Calculated properties

r²SCAN+SOC gives BaAuGa [P2₁3, No. 198] a calculated bandgap of 0.0 eV.

HSE gives the (112̄0) surface plane of Ga₂AlB₂As₅ [R3m, No. 160] (slab thickness = 3.7 Å) a calculated bandgap of 2.1 eV.

vdW-DF-cx predicts that the (001) surface plane of YSc₂N₃ [P4/nmm, No. 129] (slab thickness = 13.8 Å) (remark: doubtful: the gap is so narrow that the bands may be crossed or inverted) has a calculated bandgap of 0.0 eV.

HISS predicts that the (110) surface plane of Hf₂CrRh [P4/mmm, No. 123] (slab thickness = 4.5 Å) has a calculated bandgap of 0.0 eV.

HSE03 predicts that a free-standing 2D crystal of HfTaSe [P4/nmm, No. 129] (layer number N = 1) has a calculated bandgap of 0.0 eV.

DD-RSH-CAM predicts that YScAl₂O₆ [Pmn2₁, No. 31] has a calculated bandgap of 8.7 eV.

HSE predicts that Sr₃ZnNb₂O₉ [P3̄m1, No. 164] has a calculated bandgap of 4.4 eV.

r²SCAN gives Y₂CuGa [Fm3̄m, No. 225] a calculated bandgap of 0.0 eV.

HSEsol+SOC gives Sc₂HfCu [P4/mmm, No. 123] a calculated bandgap of 0.0 eV.

r²SCAN predicts that BaMg₂Si₂ [I4/mmm, No. 139] has a calculated bandgap of 0.0 eV.

HSE gives a film with its surfaces parallel to the (110) planes of Tl₅BiTe₄ (thickness: approx. 9 Å, indexing: ordered cell, substitution: In for outermost Tl) a calculated bandgap of 1.0 eV.

DFT-LDA gives the (100) surface plane of In₃P₂As [Pmn2₁, No. 31] (slab thickness = 6.3 Å) a calculated bandgap of 0.6 eV.

HSE gives the (110) surface plane of Y₃ScAg₂ [P4/mmm, No. 123] (slab thickness = 5.0 Å) a calculated bandgap of 0.0 eV.

HSE predicts that the (110) surface plane of RhZnSb [F4̄3m, No. 216] (slab thickness = 4.3 Å) has a calculated bandgap of 0.0 eV.

DFT-LDA gives the (10-10) surface of MgSc2Hf [R-3m] (3.7 Å film) a calculated bandgap of 0.0 eV.

HISS gives a film with its surfaces parallel to the (001) planes of FeAs (thickness ~9 Å, Sb replacing the outermost As atoms) a calculated bandgap of 0.0 eV.